Simulation summary

compound, symmetry, case, functional, remark, result
amorphous indium zinc oxide with an atomic In:Zn ratio of 1:2, -, "O atom (bonded to 1 In and 3 Zn; 3.33 Å from the defect) at an O vacancy (charge 0; the missing O was bonded to 4 Zn; nearest metals Zn at 1.4 Å, Zn at 1.6 Å, Zn at 1.7 Å, Zn at 2.3 Å and Zn at 3.1 Å)", LAK on r2SCAN geometries, such values missed their lab check; a learned potential made the glass, ¹⁷O C_Q -1.34 MHz
single Rh interstitial in borosilicate glass containing four B per 15 Si atoms, -, "charge +3, mean over cells' lowest sites", r2SCAN, the glass is a bond-switching model, QB(Rh) 1.40 e; N↑ − N↓ 0.0 μ_B
Si, -, "Cu interstitial, charge 0, spin 1/2, about Td symmetry, nucleus: Si with 4 Si at 2.35 to 2.36 Å, 9.73 Å from the atom with the most spin, mean of 12 alike", HSE06, probably depends on the cell's size, ∫(ρ↑ − ρ↓) dV over the atom's Voronoi cell 0.005 electrons; integrated p spin density inside the atomic PAW sphere 0.001 electrons
Al substituting for Ti at the coincidence interface of C54 TiSi2(001) with bcc Ta(110), -, "one solute atom per 1.18 nm², matched at 6:15 surface cells, rotated by 10.7°, Ta strained by 1.6% and 0.2%, with a the shortest axis and c the longest", RPBE, "not checked against measurements; an idealized interface, with no sites tried inside the Ta", "ΔE_seg for the lowest-energy segregation site, bulk TiSi2 substitutional reference (negative = attractive) -1.86 eV"
gallium on the silicon site near the interface of SiO2 on polar-face GaN, -, "2.5 Å into the amorphous SiO2 from interface 1, the Ga face, (0001), of GaN against SiO2, at a site bonded to 4 O", HSE06, one site in one model; shallow levels aren't counted, stable charge from the valence band maximum to the conduction band minimum of GaN -1 e
"(Sr, Ge)-codoped w-GaN with Sr on 4.17% and Ge on 4.17% of cation sites", -, "stress-free, one quasi-random Ga44Sr2Ge2N48 cell", r2SCAN, not checked against measurements, a-axis lattice constant 3.213 Å; c-axis lattice parameter 5.226 Å
pristine rhodium (111) substrate, -, "Cl atom (in Cl4W; bonded to W, and to Rh of the surface; one of 3 alike) of the adsorbed product of the step WCl5 → WCl4* + Cl*, coverage 1.01 per nm²", PBEsol ΔSCF on r2SCAN+rVV10 geometries, "its lab check passed, but had no case like this; the product may have lower forms", Cl 2p3/2 core-level binding energy relative to EF (calibrated against one experimental peak) 198.74 eV
amorphous indium zinc oxide with an atomic In:Zn ratio of 1:5, -, "Zn atom (bonded to 3 O at 1.89 to 1.97 Å), defect-free, quenched sample 6", LAK on r2SCAN geometries, such values missed their lab check; a learned potential made the glass, ⁶⁷Zn quadrupolar coupling constant C_Q 45.6 MHz
bare monoclinic HfO2(-111) slab, -, "one impact of a neutral 25 eV Kr atom, incident along the normal, aimed at a point 0.1 Å from the highest Hf atom, on a line that passes 1.69 Å from O at the top and 0.10 Å from Hf 0.9 Å below the top, slab at 0 K", r2SCAN molecular dynamics, "the total energy wasn't well conserved; one trajectory, not a mean", total kinetic energy of the atoms remaining at the end of the 625 fs trajectory 4.96 eV; ΔE_pot(t_end = 625 fs) 5.69 eV; energy extracted by the damping forces emulating the rest of the solid over the whole 625 fs run 9.76 eV
rutile GeO2, -, "Y replacing Ge, charge 0, spin 1/2, about Cs symmetry, nucleus: O with 2 Ge at 1.93 to 1.96 Å and 1 Y at 2.30 Å, with the most spin", PBEsol on HSE06 geometries, -, isotropic ¹⁷O HFCC -14.3 MHz; ¹⁷O dipolar hyperfine coupling T (A∥ = a_iso + 2T) -52.0 MHz; ¹⁷O CQ -1.71 MHz; ∫(ρ↑ − ρ↓) dV over the atom's Voronoi cell 0.349 electrons
c-BN, -, "defect pair of C replacing B and O replacing N, charge +1, C3v symmetry", HSE06 at r2SCAN's lattice, -, ⟨d(C–N)⟩ over 3 N neighbors of the defect C 1.446 Å; ⟨d(O–B)⟩ over 3 B neighbors of the defect O 1.530 Å
RhSi, Pnma, "Mg solute, rich limits set by the pure elements or spontaneous vacancies, ignoring other compounds", PBEsol on r2SCAN geometries, not checked against measurements, "activation energy for interstitial diffusion at equilibrium under Rh-rich conditions, referenced to the most stable site 3.84 eV; activation energy for interstitial diffusion at equilibrium under Si-rich conditions, referenced to the most stable site 3.35 eV"
"amorphous multicomponent oxide with In, Ga and Zn cations in a mole ratio of 10:1:1", -, "In atom (with a share of the trapped electrons; neighbours O at 2.08, 2.09 and 2.24 Å; nearest metal In at 2.92 Å; 1.36 Å from the defect) at an O vacancy (charge 0; the missing O was bonded to 4 In; nearest metals In at 1.4 Å, In at 2.1 Å, In at 2.2 Å, In at 2.5 Å and In at 3.8 Å)", r2SCAN ΔSCF, not checked against measurements; a learned potential made the glass; it may ionize in a larger cell, core-electron binding energy shift ΔCEBE of In 3d from the In mean in the defect-free film -0.30 eV
aqueous [Si(C2O4)3]²⁻, -, "octahedral, singlet, ligand bound by 6 carboxyl O; ligand, in any protonation state: oxalate", B3LYP-D4/C-PCM with no outer waters, -, Si-O(carboxy) bond length 1.785 Å
rutile TiO2, -, "Ir replacing Ti, charge +1, spin 1, about D2h symmetry, nucleus: O with 1 Ir at 1.91 Å and 2 Ti at 2.04 to 2.05 Å, 1.91 Å from the atom with the most spin, mean of 2 alike", r2SCAN on HSE06 geometries, in a test radical the isotropic part was over 25% off the all-electron value, isotropic ¹⁷O HFCC -10.2 MHz; ¹⁷O dipolar hyperfine coupling T (A∥ = a_iso + 2T) -7.34 MHz
gaseous TeOBr2, -, name: dibromooxotellurium, G0W0@ωB97X-D3(BJ)//ωB97X-D3(BJ), not checked against measurements, "IE of occupied level 2, numbered from the top with degenerate levels merged 10.8 eV; IE of occupied level 3, numbered from the top with degenerate levels merged 11.0 eV; IE of occupied level 4, numbered from the top with degenerate levels merged 11.2 eV; IE of occupied level 5, numbered from the top with degenerate levels merged 11.5 eV; IE of occupied level 6, numbered from the top with degenerate levels merged 11.8 eV; IE of occupied level 7, numbered from the top with degenerate levels merged 13.3 eV"
the reaction ZrF4* + SiH3* → ZrF3* + SiH3F* on Si-terminated ZrSi2(021) (axes c < a < b), -, -, harmonic transition-state theory on r2SCAN+rVV10//rev-vdW-DF2, "the same calculation in rev-vdW-DF2 missed its lab check on barriers; the saddle is only one stage's, and another may be higher; DFT didn't follow the whole path", "log10(kf/s⁻¹) at 200 °C, per site at unit coverages -1.3; log10(kf/s⁻¹) at 300 °C, per site at unit coverages 1.3; log10(kf/s⁻¹) at 400 °C, per site at unit coverages 3.1; base-10 logarithm of the per-site reverse rate constant in s⁻¹ at 300 °C and unit coverages 8.8"
amorphous indium gallium oxide with an atomic In:Ga ratio of 1:1, -, "O atom (bonded to 3 In; 2.61 Å from the defect) at an O vacancy with one H 3.7 Å away (charge -1; as H on metal; the missing O was bonded to 1 In and 2 Ga; the metals nearest to the vacant site are In at 1.5 Å, In at 2.0 Å, In at 2.4 Å, In at 3.3 Å and Ga at 3.3 Å)", LAK on r2SCAN geometries, "such values missed their lab check; a learned potential made the glass; it may ionize in a larger cell; metals trap two of the electrons, and in HSE06 such forms are almost never as stable as charge +1", ¹⁷O C_Q 4.83 MHz
clean Si(001)-2×1 at an in-plane strain of −3.0%, -, "reaction Bi (adatom) + Si (top layer) → Bi (top layer) + Si (adatom) (an adatom's exchange into the top layer), 2.22 nm² cell", RPBE//r2SCAN+rVV10, not checked against measurements, ΔE_rxn 0.17 eV; reaction energy into the product at the optimal site identified 0.09 eV
amorphous indium gallium oxide with an atomic In:Ga ratio of 1:2, -, "Ga atom (bonded to 5 O; 3.37 Å from the defect) at interstitial H (charge +1; as a hydroxyl; nearest metals Ga at 2.3 Å, In at 2.7 Å, Ga at 3.1 Å, In at 3.3 Å and Ga at 3.3 Å)", LAK on r2SCAN geometries, such values missed their lab check; a learned potential made the glass, ⁷¹Ga C_Q 14.8 MHz
"chlorinated α-Al2O3(0001) surface: 5.1 terminal Cl per nm², 5.1 bridging OH per nm²", -, "reaction O-H* + ZrCl4 → O-ZrCl3* + HCl (first ligand exchange), 1.37 nm² cell", r2SCAN+rVV10, -, ZPE contribution to Ea (from the adsorbed state) -0.11 eV; ZPE contribution to the barrier height measured from the separated reactants -0.09 eV; ZPE(adsorbed pre-reaction complex) − ZPE(separated reactants) 0.01 eV; ZPE(separated products) − ZPE(separated reactants) -0.14 eV
CHCCHC* dissociation into CCHC* and CH* on O-precovered Ir(111) (5.8 O/nm²), -, 1.03 nm² cell, rev-vdW-DF2, not checked against measurements, reaction energy with each species adsorbed separately 0.08 eV
"aqueous oxidation of the Ge-Ge bond of GeH2-Ge on an edge of a ten-atom cage cut from germanium and capped with H, as on a (100) face (a cluster model of germanium) by H2O2", -, "3 further explicit waters, etchant at 1 mol/L, one-step oxidation", r2SCAN-D4/SMD//B3LYP-D4, this method missed its lab check, "free energy of the pre-reaction complex with respect to the isolated reactants at 25 °C 23.1 kJ/mol; transition-state Gibbs free energy relative to separated reactants, formation of 2 Ge-O bonds with Ge-Ge and O-O cleavage and H transfer at 25 °C 104.7 kJ/mol; ΔG(separated reactants → product complex) at 25 °C -310.1 kJ/mol"
inward diffusion of F at the Al-terminated θ-CuAl2(001) surface, -, "1.4 F atoms/nm², from its most stable site up to 2.15 Å deep to that 2.15 to 5 Å deep", r2SCAN+rVV10 on rescaled rev-vdW-DF2 geometries, not checked against measurements, overall electronic energy barrier (w/o ZPVE) 0.53 eV